Calculated properties

[PBEsol+DMFT] NiC₂N₂S₂ [C2/m]: maximum PM-phase persistent d-shell moment = 1.748 Bohr magnetons, highest instantaneous on-site magnetic moment of the d electrons = 1.833 Bohr magnetons